{"compound": "NiSi(010) (clean surface, Pnma indexing, b = shortest axis)", "system": "N atom (in C8H24N4Ta; bonded to 2 C and Ta, and to Ni of the surface) of reacted Ta(NMe2)5 (split into C8H24N4Ta (on Ni and Si) and C2H6N (on Ni and Si)), surface coverage 0.44 nm⁻²", "method": "r2SCAN+rVV10", "remark": "the thin slab distorts; the surface is metastable, as it has a lower form; other products may be lower", "bond distance R(N–C) [Å]": 1.47, "bond distance R(N–Ta) [Å]": 2.03, "adsorbate–surface N–Ni bond length [Å]": 2.09, "vertical position with respect to the top non-H surface atom prior to adsorption [Å]": 2.4}
{"compound": "4H-SiC", "system": "interstitial N atom complexed with As substituting for Si, 4H structure, charge state 0, defect point group C1", "method": "PBEsol at r2SCAN's lattice", "N–C bond length at the defect [Å]": 1.408}
{"compound": "bare Al(111)", "system": "N atom (bonded to 2 C and Zr, and to Al of the surface; one of 2 alike) of intact adsorbed ZrCp(NMe2)3, coverage 0.91 per nm²", "method": "r2SCAN+rVV10", "remark": "partly dissociated, with a bond stretched by over 18%", "bond distance R(N–C) [Å]": 1.47, "bond distance R(N–Zr) [Å]": 2.54, "adsorbate–surface N–Al bond length [Å]": 1.97, "vertical position with respect to the top non-H surface atom prior to adsorption [Å]": 2.6}
{"compound": "bare TiN(100)", "system": "N atom (bonded to 2 C and Hf) of intact adsorbed Hf(NEtMe)4, coverage 0.56 per nm²", "method": "r2SCAN+rVV10", "bond distance R(N–C) [Å]": 1.45, "bond distance R(N–Hf) [Å]": 2.11, "vertical position with respect to the top non-H surface atom prior to adsorption [Å]": 4.5}